Calculated properties

When an O–vacancy defect pair (O<sub>C</sub>–V<sub>Si</sub>) in beta-silicon carbide (3C polytype, charge 0, spin 1, about C3v symmetry, nucleus: C with 4 Si at 1.88 to 1.91 Å, 2.98 Å from the atom with the most spin, mean of 6 alike) is calculated with DD-PBE0 on HSE06 geometries, the isotropic ¹³C hyperfine coupling a is 6.35 MHz, the axial ¹³C hyperfine coupling b (A∥ = a + 2b) is 1.75 MHz and the net spin on the atom (in its Voronoi cell) is 0.031 electrons. When an O-vacancy complex (O<sub>C</sub>–V<sub>C</sub>) in carbon (space group Fd-3m) (charge -1, spin 3/2, about Cs symmetry, nucleus: C with 3 C at 1.49 to 1.50 Å, 4.23 Å from the atom with the most spin, mean of 3 alike) is calculated with PBEsol on HSE06 geometries (remark: the ground state is unsure), the isotropic ¹³C hyperfine coupling a is 76.8 MHz, the axial ¹³C hyperfine coupling b (A∥ = a + 2b) is 17.1 MHz and the net spin on the atom (in its Voronoi cell) is 0.487 electrons.